We ran r2SCAN and r2SCAN+rVV10 on BaY₂Te₄ (Pnma) and found that its frequency of the highest polar LO mode is 202 cm-1. When Sr2AgCuO4 (P4/mmm) is calculated with r2SCAN with spin–orbit coupling (remark: The undoped crystal's own electrons and holes change the coefficient by 10 μV/K or more up to 10²¹ per cm³ at 300 K, up to 10²¹ at 600 K and up to 10²¹ at 900 K, and the second set's often at heavier doping and lower temperature too. Those values hang on the overlap, and on giving electrons and holes the same relaxation time. r2SCAN can close a real gap. HSE06 gives these bands no gap), the Sa (undoped, 300 K) is 7 uV/K, the Sa (undoped, 600 K) is 13 uV/K, the Sa (undoped, 900 K) is 18 uV/K, the undoped thermopower at room temperature with ∇T along c is -4 uV/K, the undoped thermopower at 600 K with ∇T along c is -2 uV/K and the undoped thermopower at 900 K with ∇T along c is 2 uV/K.